CdTe (F-43m) with Cl on 3.12% of the Te sites (4.5×10²⁰ cm⁻³), periodic array of neutral dopants, at the undoped r2SCAN+rVV10 lattice, no spin-orbit coupling by TASK on r2SCAN geometries (remark: the same calculation in HSE06 missed its lab check) -> calculated change in the band gap (undoped host with as many electrons in jellium) -0.032 eV
gas-phase silylation Pt(CH3)2(cod) + SiH2Cl2 → Pt(SiHCl2)(CH3)(cod) + CH4, cod: 1,5-cyclooctadiene by PBE0-D3(BJ)//ωB97X-D3(BJ) (remark: not checked against measurements) -> transition-state enthalpy at 298 K (relative to the separated reactants, singlet path, step 1 of 2) 37.2 kJ/mol
gas-phase dissociation Co(tBu-dad)2 → Co(tBu-dad) + tBu-dad, tBu-dad: 1,4-di-tert-butyl-1,4-diazabutadiene by B2GP-PLYP-D3(BJ)//ωB97X-D3(BJ) (remark: not checked against measurements; a ground state's spin is unsure) -> bond dissociation energy at 0 K 3.02 eV
a-InZnO (In:Zn = 1:3), O atom (bonded to 3 Zn; to 4 Zn without the defect; 2.17 Å from the defect) at an O vacancy (charge +2; the missing O was bonded to 4 Zn; nearest metals Zn at 1.9 Å, Zn at 2.1 Å, Zn at 2.4 Å, Zn at 2.9 Å and Zn at 2.9 Å) by DFT (r2SCAN) (remark: such values missed their lab check; a learned potential made the glass) -> quadrupole coupling C_Q of ¹⁷O 3.58 MHz, field-gradient asymmetry η 0.81
cyclo[CCCHCHCH] adsorbed on Al-terminated D023-ZrAl3(110) by rev-vdW-DF2 (remark: this method missed its lab check) -> formation energy (against CH4(g) and H2(g)) 5.69 eV
monoclinic HfO2 (P2_1/c), tantalum substitutional on hafnium neighboring a sulfur substitutional on oxygen, charge -1, spin 1, on the O site with 3 Hf at a mean 2.08 Å, about C1 symmetry, nucleus: Hf with 6 O at 2.03 to 2.26 Å and 1 S at 2.53 Å, 3.49 Å from the atom with the most spin by PBEsol on HSE06 geometries -> net spin on the atom (in its Voronoi cell) 0.020 electrons
a-Al2O3 on a-In3GaZn2O8, O atom (bonded to 3 Al at 1.79 to 1.92 Å; 2.7 Å from the defect's centre; 5.4 Å into the amorphous Al2O3 from the other interface) at an O vacancy with added F (charge +1; 5.1 Å into the amorphous Al2O3 from the interface) in a stack by HSE06 ΔSCF (remark: atoms' shifts narrowly missed their lab check; one small model of the interface) -> core-level O 1s binding-energy shift (relative to the same atom without the defect) 0.83 eV
3C-SiC (F-43m), Sb on Si's site next to a vacancy of Si, in the lowest form on its migration path by DFT (r2SCAN) (remark: not checked against measurements) -> lowest principal value of the elastic dipole (positive if it expands the crystal) (charge 0) -23.7 eV, middle principal value of the elastic dipole (positive if it expands the crystal) (charge 0) 5.8 eV, highest principal value of the elastic dipole (positive if it expands the crystal) (charge 0) 14.2 eV